Simulation summary

* ZnBe2Te3 (Cc), electrons: r²SCAN + spin-orbit coupling thermopower at 600 K for a doping level of 1e+18 cm⁻³ -613 μV K⁻¹, thermopower at 600 K for a doping level of 1e+19 cm⁻³ -416 μV K⁻¹, thermopower at 600 K for a doping level of 1e+20 cm⁻³ -230 μV K⁻¹, thermopower at 600 K for a doping level of 1e+21 cm⁻³ -87 μV K⁻¹